First-principles data

Within DFT-LDA, lanthanum-doped ZrO2 in the polar Pca2_1 phase, La on 6.25% of cation sites with compensating V_O on 1.56% of O sites ((001) film at -3% biaxial strain, one quasi-random Zr30La2O63 cell) (remark: not checked against measurements) is found to have a mean strain-clamped static permittivity, electronic plus ionic of 25.5, an out-of-plane static dielectric constant at fixed strain of 30.5, a direction-averaged optical permittivity of 5.49, a static relative permittivity ε_r along the long axis a at constant strain of 20.7, a strain-clamped static dielectric constant ε_bb of 25.3 and a static k value along the polar c axis at fixed strain of 30.5.

Within PBEsol ΔSCF on r2SCAN+rVV10 geometries, a surface Ti atom (bonded to 5 N, and to O of the adsorbate; 0.2 Å above the adsorbate-free surface's top heavy atom) beside intact adsorbed MeCHO on bare TiN(100) (coverage 0.86 per nm²) (remark: its lab check passed, but had no case like this) is found to have a ΔBE(Ti 2p3/2) vs. the substrate peak of 0.62 eV.

Within optB88-vdW//rev-vdW-DF2, CH3CH(CH3)NCH2 adsorbed on the Ni (111) facet (remark: the same calculation in rev-vdW-DF2 missed its lab check) is found to have a chemisorption or physisorption energy (negative if bound) of -1.49 eV and a formation energy taking CH4(g), NH3(g) and H2(g) as reference states of 2.63 eV.

polar orthorhombic (Pca21) Hf0.5Zr0.5O2 with Al on 12.5% of the cation sites, Ce on 6.25% of the cation sites and compensating vacancies on 3.12% of the O sites (stress-free, one quasi-random Hf13Zr13Al4Ce2O62 cell, single domain, axis 1 the long one and 3 along the polarization as counted from fluorite) was studied in HSE06 hybrid DFT (remark: not checked against measurements; the polar phase is strongly distorted), where its piezoelectric coefficient e33 equals -2.50 C/m², its piezoelectric coefficient e31 equals -3.10 C/m², its piezoelectric coefficient e32 equals -2.87 C/m², its piezoelectric coefficient e15 equals -0.34 C/m² and its piezoelectric coefficient e24 equals 0.74 C/m².

gaseous AlMeCl2(AsH3) was studied in PBE0-D3(BJ), where its R(Al-C), central atom-ligand equals 1.938 angstrom, its R(Al-Cl), central atom-ligand equals 2.125 angstrom, its R(Al-As), central atom-ligand equals 2.631 angstrom, its intrinsic atomic orbital charge on the central Al equals 0.91 e and its q_Bader(Al), central atom equals 2.35 e.

the acid ionization of [Zn(C2O4)(H2O)4] to [Zn(C2O4)(OH)(H2O)2]⁻ and H⁺ with loss of H2O in aqueous solution (ligand, in any protonation state: oxalate) was studied in r2SCAN-D4/SMD//B3LYP-D4 with 12 explicit outer waters (remark: the same calculation in ωB97M-V/SMD missed its lab check; the method's mean absolute error on like measurements is 2.6 log units), where its dissociation constant (pKa, 25 °C) equals 7.1.

Within r2SCAN+rVV10, the reaction MoCl5 → MoCl4* + Cl* at a full inhibitor layer of 3-hexyne (bound by hexyne → C6H9* + ½ H2; 3.2 per nm²) on bare Ru(0001) (1.57 nm² cell) (remark: not checked against measurements; a product has no bond to the surface, and might desorb) is found to have a ΔE, separated reactants → adsorbed products of -1.94 eV.

Within PBE0-D3(BJ)//ωB97X-D3(BJ), W(C2H4)(CO)3⁻ formation through loss of neutral CO in DEA to gaseous W(C2H4)(CO)4 (remark: not checked against measurements) is found to have a thermochemical reaction threshold ΔE(0 K) of 0.09 eV.

Within LC-ωPBE-D3(BJ)/SMD//B3LYP-D4, Y–O bond cleavage in Y(OH)F(H2O)-OY(OH)2(H2O) (a cluster model of Y2O3) by F⁻ in aqueous solution (3 further explicit waters, etchant at 1 mol/L, a path on which the metal first binds the new group) (remark: this method missed its lab check; the change with temperature is unreliable; the metal has fewer neighbors than in many solids, so may react far more easily than its film; the metal may hold too few waters; ωB97M-V's barriers on metals are below measured ones; forms with a further bridge, which can be much lower, were left out) is found to have a log10 of the pseudo-first-order Eyring rate constant per bond in s⁻¹ at 80 °C and 1 mol/L etchant of 6.6.

The band of the bend of GeH bonded to Ge and two Si (2 modes per cell) at the reacting site after the step SiH2Cl2(g) → SiHCl2* + H* (at the two atoms of one dimer (bare Ge and bare Ge)) on silicon (001) (clean, 2x1 reconstruction) (2.4 nm² cell) was studied in r2SCAN+rVV10 (remark: the product may have lower forms), where its mean harmonic wavenumber weighted by IR intensity equals 565 cm^-1 and its ω_harm (D in place of H) equals 403 cm^-1.

Within B2GP-PLYP-D3(BJ)//ωB97X-D3(BJ), gaseous GaBr3 (name: gallium tribromide) (remark: not checked against measurements) is found to have an AIE of 10.35 eV, an E(neutral) − E(anion) with both at the neutral equilibrium geometry of 0.70 eV, an AEA of 1.98 eV and a vertical detachment energy of the anion of 3.11 eV.

the gas-phase ion-pair formation e⁻ + MoOCl(NH2) → MoOCl⁺ + NH2⁻ + e⁻ was studied in CCSD(T)//ωB97X-D3(BJ) (remark: not checked against measurements; some of this molecule's thresholds have a large triples correction; a ground state's spin is unsure), where its thermochemical reaction threshold ΔE(0 K) equals 11.30 eV.